amorphous In-Ga-Zn oxide (In:Ga:Zn = 5:1:6), O atom (bonded to 3 In and 1 Zn; 3.71 Å from the defect) at an O vacancy (charge +2; the missing O was bonded to 3 In; nearest metals In at 2.3 Å, In at 2.5 Å, In at 3.0 Å, In at 3.2 Å and In at 3.3 Å)
functional: r²SCAN
remark: such values missed their lab check; a learned potential made the glass; includes a lasting rearrangement of the glass
¹⁷O C_Q: -1.33 MHz
ηQ: 0.88

CH₃(ads) on Cu(111), lateral cell area: 0.9 nm²
functional: r²SCAN+rVV10//rev-vdW-DF2
remark: a forced packing, past saturation
average adsorption energy per adsorbate at a coverage of 12.2 nm⁻² (negative if bound): -0.85 eV